Calculated properties

At the PW91 level, titanium monosulfide [#216] shows a computed VBM–CBM gap of 0.00 eV. According to r²SCAN, ZrTiN2 [P-6m2] (+1.5% biaxial strain in the (0001) plane, other dimensions held) has a computed VBM–CBM gap of 0.00 eV.